First-principles data

DFT-LDA predicts that Ru<sub>2</sub>PtGa<sub>4</sub> (I4/mmm) has a N(E) within ~0.2 eV of E<sub>F</sub> of 0.460 states/eV per atom.
HISS+SOC predicts that TaNbRu<sub>6</sub> (P4/mmm) has a N(E) within ~0.2 eV of E<sub>F</sub> of 0.807 states/eV per atom.
HSE gives TiHfCN (P4mm) a N(E) within ~0.2 eV of E<sub>F</sub> of 0.180 states/eV per atom.
AM05 gives h-zirconium ruthenium phosphide (P-62m) (remark: doubtful: the average over energy may be far from the value at the Fermi level itself, and can even change the other way) a N(E) within ~0.2 eV of E<sub>F</sub> of 0.634 states/eV per atom.
GGA-PBEsol gives aluminum diboride (P6/mmm) a N(E) within ~0.2 eV of E<sub>F</sub> of 0.124 states/eV per atom, an isotropic shear modulus μ (Hill approximation) of 133.1 GPa, an E<sub>VRH</sub> of 324.3 GPa, a second-order elastic constant C<sub>11</sub> of 572.8 GPa, a second-order elastic constant C<sub>12</sub> of 86.74 GPa and a second-order elastic constant C<sub>13</sub> of 14.54 GPa. Experiment gives AlB2 (P6/mmm) a Young's modulus of 500 GPa (single crystal, platelets, tensile, in platelet plane).
r²SCAN predicts that Nb<sub>2</sub>Ga (P-62m) (constrained to the Nb<sub>2</sub>Si lattice) has a N(E) within ~0.2 eV of E<sub>F</sub> of 0.571 states/eV per atom.
HSE12s gives TaNbGe (I4mm) a N(E) within ~0.2 eV of E<sub>F</sub> of 0.340 states/eV per atom and a mean Fermi velocity ⟨v<sub>F</sub>⟩ of 6.247 10⁵ m/s.
r²SCAN predicts that TiVGe (I4/mmm) has a N(E) within ~0.2 eV of E<sub>F</sub> of 0.522 states/eV per atom, a directionally averaged bare plasma frequency of 3.817 eV, an ω<sub>p</sub> (basal plane) of 3.968 eV, a Drude ħω_p (c-axis component) of 3.495 eV, a direction-averaged ρλ of 13.97 10⁻¹⁶ Ω m² and a basal-plane ρλ of 13.36 10⁻¹⁶ Ω m².
GGA-PBEsol gives Pt<sub>7</sub>Ga (Fm-3m) (constrained to the Rh<sub>7</sub>Ga lattice) (remark: doubtful) a N(E) within ~0.2 eV of E<sub>F</sub> of 0.956 states/eV per atom.
SCAN predicts that PtIn<sub>4</sub> (Pm-3m) has a N(E) within ~0.2 eV of E<sub>F</sub> of 0.533 states/eV per atom.
BEEF-vdW gives BaCdAgGe<sub>2</sub> (I-4m2) a N(E) within ~0.2 eV of E<sub>F</sub> of 0.279 states/eV per atom.
HSEsol predicts that Ti<sub>3</sub>Ir<sub>2</sub>Ga<sub>3</sub> (P-62m) has a N(E) within ~0.2 eV of E<sub>F</sub> of 0.178 states/eV per atom.
HSE predicts that InSnSb (P3m1) has a N(E) within ~0.2 eV of E<sub>F</sub> of 0.310 states/eV per atom and a mean Fermi velocity ⟨v<sub>F</sub>⟩ of 10.24 10⁵ m/s.
HSE predicts that V3MoSi2 (Cmmm) (on the lattice of Ti3MoSi2) has a N(E) within ~0.2 eV of E<sub>F</sub> of 0.600 states/eV per atom.
WC predicts that Nb<sub>3</sub>MoRu<sub>2</sub> (Cmmm) has a N(E) within ~0.2 eV of E<sub>F</sub> of 0.780 states/eV per atom.
r²SCAN gives Ag<sub>2</sub>CuRu (P4mm) a N(E) within ~0.2 eV of E<sub>F</sub> of 0.944 states/eV per atom, a mean Fermi velocity ⟨v<sub>F</sub>⟩ of 3.457 10⁵ m/s, an isotropic shear modulus μ (Hill approximation) of 42.91 GPa, an E<sub>VRH</sub> of 117.7 GPa, a directionally averaged bare plasma frequency of 5.719 eV and an ω<sub>p</sub> (basal plane) of 6.298 eV.